Calculations on Zn₅Se₃Te₂ (Imm2) with DFT-PBE yield a m_h* (harmonic average over directions) of 0.404 m_0.
Calculations on MgCdZnO3 (Cm) with PBEsol+D3(BJ) (remark: doubtful) yield a m_h* (harmonic average over directions) of 0.646 m_0.
With DFT-r2SCAN, we obtain for AgPS₃ (C2/m) (remark: doubtful) a m_h* (harmonic average over directions) of 1.488 m_0.
Calculations on Mg₅Cd₂Se₇ (Immm) with MS2 yield a m_h* (harmonic average over directions) of 0.878 m_0.
With DFT-PBE, we obtain for Sc2GaAlN4 (Pm) a m_h* (harmonic average over directions) of 2.148 m_0, a shear modulus (VRH average) of 60.86 GPa, a VRH Young's modulus of 160.8 GPa and a frequency of the highest optical mode at Γ in the computed cell of 664.1 cm^-1.
Calculations on Ga₂Al₄P₃Sb₃ (Pm) with PW91 yield a m_h* (harmonic average over directions) of 0.200 m_0.
With DFT-PBE, we obtain for TiSnSi2O8 (Pm) a m_h* (harmonic average over directions) of 1.617 m_0 and a mixing energy relative to SnSiO₄ and TiSiO₄ in the Pmn21 structure of 7.294 meV/atom.
With PBE+SOC, we obtain for YInGaAlN4 (Cm) a m_h* (harmonic average over directions) of 1.686 m_0.